{"compound": "wurtzite gallium mononitride", "system": "Li dopant on a Ga site paired with a Sc dopant on a Ga site (LiGa–ScGa), charge -1, spin 1/2, about C1 symmetry, nucleus: N with 3 Ga at 1.94 to 1.95 Å and 1 Li at 2.36 Å, with the most spin", "method": "PBEsol on HSE06 geometries", "isotropic ¹⁴N hyperfine coupling a [MHz]": 16.1, "axial ¹⁴N hyperfine coupling b (A∥ = a + 2b) [MHz]": 24.0, "quadrupole coupling eQVzz/h of ¹⁴N [MHz]": 1.96, "net spin on the atom (in its Voronoi cell) [electrons]": 0.522}
{"compound": "VSi2", "space_group": "P6222", "system": "O migration by the interstitial mechanism, in the slowest direction, along [001]", "method": "r2SCAN+rVV10 + harmonic transition-state theory on rescaled r2SCAN geometries and vibrations", "remark": "not checked against measurements; a lower path may have been missed", "log10 of the diffusivity in m²/s (100 °C)": -16.8, "log10 of the diffusivity in m²/s (400 °C)": -12.2, "log10 of the diffusivity in m²/s (800 °C)": -10.1, "activation energy of diffusion (Arrhenius slope at 400 °C) [eV]": 0.76, "log10 of the diffusion prefactor D0 in m²/s (400 °C)": -6.5}
{"compound": "bare NiSi (010) substrate (Pnma axes, b < a, c)", "system": "C atom (in C3H9Si; bonded to 3 H and Si; one of 3 alike) of reacted SiMe3(NHSiMe3) (split into C3H9Si (on Si) and C3H10NSi (on Si)), at a coverage of 0.44/nm²", "method": "r2SCAN ΔSCF on r2SCAN+rVV10 geometries", "remark": "its lab check passed, but had no case like this; the thin slab distorts; the surface is metastable, as it has a lower form; other products may be lower", "core-level C 1s binding energy (from the Fermi level, calibrated to one measured line) [eV]": 283.93}
{"compound": "Ta diffusion along the Σ3(112)[1-10] symmetric tilt GB in fcc Rh", "method": "r²SCAN", "remark": "this method missed its lab check", "segregation energy from its most stable site in bulk Rh (negative if bound) [eV]": -0.10}
{"compound": "Al substituting for Ru at the Σ7 (321)[-111] symmetric tilt grain boundary in CsCl-type RuAl", "system": "1.0 solute atoms per nm²", "method": "GGA-PBEsol", "remark": "not checked against measurements", "segregation energy from the same sort of site in bulk RuAl (negative if bound) (most stable site) [eV]": -0.52}
{"compound": "AlF2I* → AlFI* + F* on the Al-terminated D0₂₃ ZrAl3(110) surface", "method": "harmonic transition-state theory on r2SCAN+rVV10//rev-vdW-DF2", "remark": "the same calculation in rev-vdW-DF2 missed its lab check on barriers", "log10 of the forward rate constant in s⁻¹ (200 °C)": 6.8, "log10 of the forward rate constant in s⁻¹ (300 °C)": 7.9, "log10 of the forward rate constant in s⁻¹ (400 °C)": 8.7, "log10 of the backward rate constant in s⁻¹ (300 °C, per site at unit coverages)": 10.2, "log10 of the reaction probability per collision from the gas (300 °C)": 0.0}
{"compound": "IrAl", "space_group": "Pm-3m, no. 221", "system": "I_i, 1 bar I2 atmosphere, in the absence of compound formation", "method": "PBEsol on rescaled r2SCAN geometries", "remark": "not checked against measurements; the real crystal is probably full of vacancies, unlike this ideal one; the small cell strains the interstitial, raising its energy", "log10 of the solubility in I atoms per host atom (100 °C)": -181.7, "log10 of the solubility in I atoms per host atom (400 °C)": -102.8, "log10 of the solubility in I atoms per host atom (800 °C)": -66.1}
{"compound": "vacuum-separated ZrO2 (101) slab containing 8 cation planes and constructed from the non-centrosymmetric orthorhombic structure (space group Pca2_1)", "system": "polar axis [001], coverage of 1 H2O per 37 Å² on each face, with 1 H⁺ per 37 Å² shifted from the positive face to the negative face", "method": "one-shot HSE06 on r2SCAN+rVV10 orbitals and geometries", "remark": "not checked against measurements; the bare film is only metastable", "energy change from the bare film (per cell, taking up H2O, negative if favorable) [eV]": -4.396}
{"compound": "the gas-phase abstraction Ru(cymene)(chd) + OH → Ru(cyclo[C(CH(CH2)(CH3))CHCHC(CH3)CHCH])(chd) + H2O", "system": "chd: 1,3-cyclohexadiene, cymene: p-cymene", "method": "transition-state theory with Eckart tunneling on PW6B95-D3(BJ)//ωB97X-D3(BJ)", "remark": "not checked against measurements", "log10 of the rate constant in cm³ molecule⁻¹ s⁻¹ (100 °C, high-pressure limit)": -11.9, "log10 of the rate constant in cm³ molecule⁻¹ s⁻¹ (200 °C, high-pressure limit)": -12.1, "log10 of the rate constant in cm³ molecule⁻¹ s⁻¹ (300 °C, high-pressure limit)": -12.3, "log10 of the rate constant in cm³ molecule⁻¹ s⁻¹ (400 °C, high-pressure limit)": -12.3}
{"compound": "amorphous HfO2 on amorphous In2O3", "system": "Hf atom (bonded to 6 O at 2.02 to 2.26 Å; 3.1 Å from the defect's centre; 3.6 Å into the amorphous HfO2 from the interface) at an O vacancy with added S (charge +6; 2.2 Å into the amorphous HfO2 from the interface) in a stack", "method": "HSE06 ΔSCF", "remark": "atoms' shifts narrowly missed their lab check; one small model of the interface; includes a wider rearrangement of the stack; the frozen core made Hf's shifts 21% too large in test molecules", "core-level Hf 4f binding-energy shift (relative to the mean line inside the amorphous HfO2 without the defect) [eV]": 0.83}
{"compound": "α-cristobalite SiO2(101) with 4.9 single silanols per nm²", "system": "reaction Sn-O-H* + SiH(NMe2)3 → Sn-O-SiH(NMe2)2* + HNMe2 (next cycle's ligand exchange; following O-H* + SnCl4 → O-SnCl3* + HCl and then O-SnCl3* + H2O → O-SnCl2(OH)* + HCl and then O-SnCl2(OH)* + H2O → O-SnCl(OH)2* + HCl and then O-SnCl(OH)2* + H2O → O-Sn(OH)3* + HCl; the grafted Sn is bonded to one O and one OH of the surface), 1.63 nm² cell", "method": "HSE06-D3(BJ)//r2SCAN+rVV10", "remark": "the starting surface has a lower form", "calculated gap of the thin slab with its surface states (before the step) [eV]": 6.18, "highest occupied level of the slab (before the step, relative to vacuum) [eV]": -8.82, "lowest unoccupied level of the slab (before the step, relative to vacuum) [eV]": -2.64, "calculated gap of the thin slab with its surface states (at the transition state) [eV]": 3.95, "calculated gap of the thin slab with its surface states (after the step, with any gaseous product gone) [eV]": 4.94, "highest occupied level of the slab (after the step, with any gaseous product gone, relative to vacuum) [eV]": -6.24}
{"compound": "alpha-aluminum(III) oxide", "system": "Be dopant on an Al site (BeAl), charge 0, spin 1/2, about C1 symmetry, nucleus: Al with 6 O at 1.82 to 1.97 Å, 1.87 Å from the atom with the most spin", "method": "PBEsol on HSE06 geometries", "remark": "the isotropic part lacks core polarization", "isotropic ²⁷Al hyperfine coupling a [MHz]": -19.4, "axial ²⁷Al hyperfine coupling b (A∥ = a + 2b) [MHz]": 0.81}
{"compound": "tantalum trialuminide (TaAl3)", "space_group": "I4/mmm", "system": "D0₂₂, uniaxial deformation normal to (100) with the transverse lattice clamped", "method": "r²SCAN", "lowest phonon frequency (over a small supercell's wavevectors without the translations, negative if imaginary, at 12% tensile strain) [THz]": 1.70, "lowest phonon frequency (over a small supercell's wavevectors without the translations, negative if imaginary, at 15% tensile strain) [THz]": 0.68}
{"compound": "Si0.5Ge0.5(100) (2×1) reconstruction with one F on each atom of the dimers", "system": "etch step (*Ge)2(*SiF)GeF + HF(g) → (*Ge)2GeF2 + *SiHF (HF breaking the Ge-Si dimer bond), 1.22 nm² surface cell", "method": "r2SCAN+rVV10", "remark": "one random arrangement of the alloy", "zero-point correction to the adsorption energy before reaction [eV]": 0.07}
{"compound": "hydroxylated monoclinic HfO2(-111), with 2.3 terminal OH and 2.3 bridging OH per nm²", "system": "Br atom (in Br3Si; bonded to Si) of reacted SiBr4 (split into Br3Si (on Hf and O) and Br (on Hf)), coverage 0.76 per nm²", "method": "HSE06 ΔSCF on r2SCAN+rVV10 geometries", "remark": "its lab check passed, but had no case like this; other products may be lower", "core-level Br 3d5/2 binding energy (from the vacuum level of the adsorbate-free surface, calibrated to one measured line) [eV]": 73.90}
{"compound": "Re/Ir(111) (single adatom)", "method": "r2SCAN+rVV10", "remark": "this method missed its lab check on metal adatoms", "adsorption energy from the free atom (negative if bound) [eV]": -5.549}